CuAu-I GaAlAs2, Te_As, ordered alloy, chemical potentials referenced to the elemental phases by rev-vdW-DF2 with HSE06 band edges (remark: not checked against measurements) → E_form (EF at midgap) 0.58 eV, q minimizing the formation energy E_f(q) at EF = Eg/2 above the VBM 1 e
bare W(110) versus amorphous Si3N4 with 4.3 NH2 and 4.3 NH per nm², initial uptake of bis(cyclopentadienyl)dimethylhafnium after the inhibitor butanal (100 Pa; a full layer wherever it stays), precursor at 10 Pa by transition-state theory on r2SCAN+rVV10 (no better than guessing on published processes) (remark: this method missed its lab check on sticking probabilities; first steps on ideal surfaces, not a film's selectivity; one patch of a glass that a learned potential made; the slab has a lower form; this approach missed its lab check on selectivity; uptake on W(110) is rough) → log10 of the uptake rate ratio of W(110) to Si3N4 at 150 °C 4.0, log10 of the uptake rate ratio of W(110) to Si3N4 at 250 °C 3.4, log10 of the uptake rate ratio of W(110) to Si3N4 at 350 °C 3.1
bare W(110), reaction [C4H3N]H* + MoCl5 → [C4H3N]MoCl4* + HCl at a full inhibitor layer of pyrrole (bound by pyrrole → C4H4N* + ½ H2; 4.7 per nm²), 1.48 nm² cell, gas at 10 Pa by transition-state theory on optB88-vdW//r2SCAN+rVV10 (remark: not checked against measurements; each molecule is taken to wait as the bound ion; the separated products may be too high; with estimated vibrations) → −kB d ln k_des/d(1/T) of the gaseous product at 400 °C 0.40 eV, decadic logarithm of the rate constant for release of the gaseous product from the surface in s⁻¹ at 400 °C 13.0
near-interface Si dangling bond backed by three C, SiO2 on 4H-SiC(1-100), 0.3 Å into the 4H-SiC from interface 2, total charge 0, reaction: Si• + H2 → Si-H + H by HSE06 (remark: one path at one site in one model; this method missed its lab check) → energy change from the isolated neutral dangling bond and gaseous H2 to the initial state 0.18 eV, energy at the top of the minimum-energy path relative to the unreacted neutral dangling bond and isolated H2 0.92 eV, reaction energy at infinite separation of reactants and products 0.76 eV
TiN(111) ending in a complete oxygen layer at the would-be nitrogen sites, with every third O atom bonded to H, reaction [C5H13O2Si]* + Ru(tmm)(CO)3 → [C5H13O2Si]Ru(tmm)(CO)2* + CO (Ru(tmm)(CO)3 = tricarbonyl(trimethylenemethane)ruthenium) at a full inhibitor layer of trimethoxy(propyl)silane (bound by Si(nPr)(OMe)3 + H* → SiC5H13O2* + CH4O; 1.8 per nm²), lateral cell area: 1.62 nm² by optB88-vdW//r2SCAN+rVV10 (remark: not checked against measurements) → TS energy relative to separated reactants 1.22 eV, surface reaction barrier starting from the adsorbed state 2.00 eV, ΔE_rxn (separated reactants → adsorbed products) 0.86 eV, ΔE, separated reactants → separated products 1.08 eV
bare Cu(111), reaction HfCp(NMe2)3 → C11H22HfN3* + H* (by C-H scission; HfCp(NMe2)3 = (cyclopentadienyl)tris(dimethylamido)hafnium) at a full inhibitor layer of methanethiol (bound by MeSH → CH3S* + ½ H2; 6.1 per nm²), 1.48 nm² cell, gas at 10 Pa by transition-state theory on r2SCAN+rVV10 (remark: not checked against measurements; the inhibitors move aside, over an unknown barrier; with estimated vibrations) → Arrhenius activation energy of the surface reaction starting from the adsorbed state at 250 °C 2.03 eV, lg(A/s⁻¹) for the forward reaction of the adsorbed reactant, T = 250 °C 12.7, log10 of the rate constant from the adsorbed state in s⁻¹ at 250 °C -6.8, base-10 logarithm of the reactive sticking coefficient, 250 °C -19.8
five-coordinate site of GaF3(01-12), reaction Ga* + 3 F* + 2 Ga(NMe2)3(g) → Ga vacancy + 3 GaF(NMe2)2(g) at a top Ga atom (originally bonded to 5 F), lateral cell area of 2.01 nm² by rev-vdW-DF2//r2SCAN+rVV10 (remark: r2SCAN+rVV10 missed its lab check on which materials etch) → overall ΔE per removed atom 3.03 eV
an O vacancy near the interface of amorphous HfO2 on amorphous In2O3, 6.5 Å into the amorphous In2O3 from interface 1, total charge +2, reaction: H in the O vacancy + H on a nearby anion → the vacancy + H2 by r2SCAN (remark: one path at one site in one model; the reactants have a lower arrangement; the products have a lower arrangement; not checked against measurements) → energy change of the reaction (products minus reactants) 0.41 eV
isolated neutral Si–Rb atom pair, lowest electronic state found, relative to the separated-atom limit by scalar-relativistic LDA (remark: not checked against measurements) → interaction energy ΔE_int at 0.5 Å 1064.1 eV, interaction energy ΔE_int at 0.6 Å 600.3 eV, interaction energy ΔE_int at 0.7 Å 361.4 eV, interaction energy ΔE_int at 0.8 Å 234.0 eV, interaction energy ΔE_int at 0.9 Å 159.1 eV, interaction energy ΔE_int at 1 Å 109.8 eV
gas-phase reaction Zn(acac)2(py) → Zn(acac)2 + pyridine, acac: acetylacetonato, py: pyridine by PBE0-D3(BJ) (remark: not checked against measurements) → BDE_298 41.5 kJ mol⁻¹, reaction entropy at 298 K and 1 bar 154 J/(mol K)
polar o-ZrO2 with 3.12% of the cations replaced by Sr and 1.56% of the O sites left vacant as compensation, Zr31SrO63 SQS (one configuration), (111) film strained biaxially by +3%, collective polarization reversal, o-t-o path by r2SCAN+rVV10 (remark: not checked against measurements; the tetragonal structure is distorted; the reversed state isn't stable) → barrier to reach the tetragonal phase 9.9 meV per formula unit
amorphous In-Ga oxide (In:Ga = 3:1), O atom (bonded to 2 In and 1 Ga; 2.76 Å from the defect) at an O vacancy holding one H (charge +1; as H on metal; the missing O was bonded to 1 In and 2 Ga; nearest metals Ga at 1.7 Å, In at 2.2 Å, Ga at 2.4 Å, Ga at 2.7 Å and Ga at 3.5 Å) by LAK on r2SCAN geometries (remark: such values missed their lab check; a learned potential made the glass) → C_Q(¹⁷O) 4.40 MHz
GaN, Al_Ga–V_Ga pair, charge -1, spin 1, about C1 symmetry, nucleus: Ga with 4 N at 1.92 to 1.96 Å, 1.92 Å from the atom with the most spin, the highest in isotropic coupling's size of 3 such by PBEsol on HSE06 geometries (remark: the isotropic part lacks core polarization) → Fermi contact term for ⁶⁹Ga -40.7 MHz, Ga-69 dipolar hyperfine constant A_dip (A∥ = A_iso + 2A_dip) 0.63 MHz
Ga dangling bond (backed by three As) with added Cl near the interface of Al2O3 on In0.5Ga0.5As(110), d = 0.8 Å from interface 2 into In0.5Ga0.5As, lower In0.5Ga0.5As(110)/Al2O3 interface by HSE06 (remark: one site in one model; the site was built around H, so may be tight; a lower structure may be missing; the passivant also bonds to other atoms; includes a wider rearrangement of the stack; not checked against measurements) → energy released on binding a free Cl atom, with the defect in charge state 0 both before and after 4.71 eV, Cl BE w.r.t. isolated atom (Fermi level at In0.5Ga0.5As VB maximum, positive = bound) 3.49 eV, E_bind(Cl) (isolated-atom reference, exothermic positive, EF at midgap of In0.5Ga0.5As) 3.75 eV, binding energy relative to an isolated Cl atom with the Fermi level at the conduction band minimum of In0.5Ga0.5As (positive = bound) 4.01 eV
bare Ge(100) in the p(2×2) buckled-dimer reconstruction relative to OH-terminated amorphous SiO2 (4.1 groups/nm²), initial uptake of Ge2H6 with no inhibitor, precursor pressure at the surface 10 Pa by transition-state theory on HSE06-D3(BJ)//r2SCAN+rVV10 (no better than guessing on published processes) (remark: r2SCAN+rVV10 missed its lab check on sticking probabilities; first steps on ideal surfaces, not a film's selectivity; one patch of a glass that a learned potential made; the limits are for a further step that takes 1 s or no time; the slab has a lower form; this approach missed its lab check on selectivity; uptake on bare Ge may be too low) → lower bound on log10 of the uptake rate on bare germanium relative to SiO2 at 400 °C 11.0, lower bound on log10 of the uptake rate on bare germanium relative to SiO2 at 500 °C 8.2, lower bound on log10 of the uptake rate on bare germanium relative to SiO2 at 600 °C 6.0, log₁₀ of the bare Ge to SiO2 uptake-rate ratio at 400 °C (upper limit) 12.2, log₁₀ of the bare Ge to SiO2 uptake-rate ratio at 500 °C (upper limit) 10.9, log₁₀ of the bare Ge to SiO2 uptake-rate ratio at 600 °C (upper limit) 9.9
amorphous InGaZnO4 generated with a cooling rate of 3 K/ps, Ga atom (bonded to 4 O; 3.80 Å from the defect) at interstitial H (charge +1; as a hydroxyl; nearest metals Ga at 2.3 Å, Ga at 2.6 Å, In at 2.8 Å, In at 3.1 Å and In at 3.1 Å) by LAK on r2SCAN geometries (remark: such values missed their lab check; a learned potential made the glass) → ⁷¹Ga NMR quadrupolar coupling parameter C_Q 19.3 MHz
thermal ALD of RuSi on Ru/Si-terminated CsCl-type RuSi(110) from Ru(Me-amd)2(CO)2, then SiH2I2, doses: 10 Pa for 2 s then 100 Pa for 10 s, with 5 s purges, Me-amd: N,N'-dimethylacetamidinate by a mean-field microkinetic model on RPBE//rev-vdW-DF2 (worse than guessing on published processes) (remark: this model missed its lab check; growth from the precursor alone may be false; the model has no sink for the precursor's carbon, so any that stays limits growth; some by-products' volatility is assumed; saturation is unsure, as dense layers rebuild the surface; no growth of RuSi; that may be false, as this functional puts deposition too far uphill) → net Ru GPC at 100 °C 0.00 atoms/nm², net Si GPC at 100 °C 0.00 atoms/nm², net Ru GPC at 200 °C 0.00 atoms/nm², net Si GPC at 200 °C 0.00 atoms/nm², net Ru GPC at 300 °C 0.00 atoms/nm², net Si GPC at 300 °C 0.00 atoms/nm²
scission of surface-bound CH3OH into surface-bound CH3 and OH on Ir(111) predosed with F to 13.6 atoms/nm², simulation cell of 1.03 nm² in the surface plane by harmonic transition-state theory on r2SCAN+rVV10//rev-vdW-DF2 (remark: the same calculation in rev-vdW-DF2 missed its lab check on clean surfaces' barriers; only an estimate, as no saddle converged) → log10(k1/s⁻¹), forward step, T = 200 °C -0.3, log10(k1/s⁻¹), forward step, T = 300 °C 1.9, log10(k1/s⁻¹), forward step, T = 400 °C 3.4, log10 of the backward rate constant in site⁻¹ s⁻¹ at 300 °C and unit coverages 6.5
HfZrO4 (Pc, #7), Mg_Hf–V_O pair, polar orthorhombic phase, Hf and Zr in alternate (001) planes, charge -2, on the O site with 2 Hf at 2.13 to 2.25 Å and 2 Zr at 2.13 to 2.26 Å, atom: Mg with 6 O at 2.05 to 2.22 Å, part of the defect by r2SCAN ΔSCF (remark: such values missed their lab check, which had only other elements; the frozen core may make Mg's shifts 10 to 20% too large) → Mg 2p core-level shift with respect to Mg_Hf in the -2 charge state -0.30 eV, initial-state term of ΔEB(Mg 2p) (reference: Mg on the Hf site, defect charge -2) -0.19 eV, final-state relaxation contribution to the Mg 2p BE shift (reference: Mg on the Hf sublattice at charge -2) -0.11 eV
amorphous multicomponent oxide with In, Ga and Zn cations in a mole ratio of 1:1:4, Ga atom (bonded to 4 O; 3.31 Å from the defect) at an O vacancy (charge 0; the missing O was bonded to 1 In, 1 Ga and 1 Zn; nearest metals Ga at 1.4 Å, Zn at 1.5 Å, In at 2.8 Å, Ga at 3.3 Å and Zn at 3.5 Å) by r2SCAN (remark: such values missed their lab check; a learned potential made the glass) → ⁷¹Ga NMR quadrupolar coupling parameter C_Q -20.5 MHz, electric-field-gradient (EFG) asymmetry η 0.27
gas-phase dissociative electron attachment e⁻ + SiMe(NHMe) → SiMe + NHMe⁻ by r2SCAN-D4//ωB97X-D3(BJ) (remark: not checked against measurements) → 0 K thermochemical threshold energy 3.83 eV
amorphous In-Ga-Zn oxide (In:Ga:Zn = 1:3:2), Zn atom (bonded to 4 O; 3.34 Å from the defect) at interstitial H (charge +1; as a hydroxyl; nearest metals Zn at 2.4 Å, In at 2.5 Å, In at 2.8 Å, Ga at 2.9 Å and Zn at 2.9 Å) by LAK on r2SCAN geometries (remark: such values missed their lab check; a learned potential made the glass) → ⁶⁷Zn quadrupolar coupling constant C_Q 16.9 MHz
amorphous multicomponent oxide with In, Ga and Zn cations in a mole ratio of 2:2:1, In atom (bonded to 5 O; 2.77 Å from the defect) at interstitial H (charge -1; as a hydroxyl; nearest metals In at 2.6 Å, In at 2.8 Å, In at 2.9 Å, Ga at 3.0 Å and In at 3.1 Å) by r2SCAN (remark: such values missed their lab check, which had only other elements; a learned potential made the glass; the structure isn't a minimum in HSE06; metals trap two of the electrons, and in HSE06 such forms are almost never as stable as charge +1; includes a lasting rearrangement of the glass) → ¹¹⁵In quadrupole coupling C_Q (eQV_zz/h) -337 MHz, electric-field-gradient (EFG) asymmetry η 0.20
interstitial N2 molecule in amorphous In-Ga-Zn oxide (In:Ga:Zn = 3:1:2), at a void-edge site hosting molecular N2 at q = 0, one N coordinated to In at 2.56 Å, the other not metal-coordinated, EF = EC, N2 gas reference by HSE06 (relaxed in HSE06) (remark: a learned potential made the glass; not checked against measurements; without dispersion; one site in one model) → E_f (q = 0) 1.49 eV